DFT results

compound, space group, case, expt., theory, calculated VBM–CBM gap [eV]
HfZrS4, "Pmmn, #59", -, -, PBE0, 2.37
orthorhombic SnS, "Pnma, #62", biaxially strained by +2.4% in the (100) plane, "unstrained SnS (orthorhombic, Pnma): band gap 1.09 eV (300 K, direct)", PBEsol, 1.05
InAl3N4, Cm, -, -, HSE03, 3.28
AsTaO4, Cmmm, at 3 GPa, -, GLLB-SC, 1.71
CrFeBSb, "Pmn2_1, #31", -, -, PBE, 0.00
L10 MnNi, "P4/mmm, #123", at a pressure of 3 GPa, "MnNi (L1_0, P4/mmm) at ambient pressure: band gap 0 eV (a metal, no gap)", PBEsol, 0.00
HfO2, P42/nmc, -, HfO2 (phase not stated): band gap 5.5 eV (approximate), GW (G₀W₀@PBE), 6.28
Cs2AgBiIBr5, "I4mm, #107", -, -, HSE06@PBE, 1.84